{"formula": "Sc2HfCo5B2", "sg": "P4/mbm", "xc": "r²SCAN", "⟨V_Bader⟩(Sc) [Å3]": 9.8, "⟨V_Bader⟩(Hf) [Å3]": 13.5, "⟨V_Bader⟩(Co) [Å3]": 13.8, "⟨V_Bader⟩(B) [Å3]": 8.8}
{"formula": "C3H6BiI2NS2", "sg": "C2/c, #15", "xc": "r2SCAN+rVV10", "⟨V_Bader⟩(N) [Å3]": 10.8, "⟨V_Bader⟩(H) [Å3]": 6.5, "⟨V_Bader⟩(Bi) [Å3]": 24.2, "⟨V_Bader⟩(C) [Å3]": 8.9, "⟨V_Bader⟩(S) [Å3]": 30.2, "⟨V_Bader⟩(I) [Å3]": 48.3}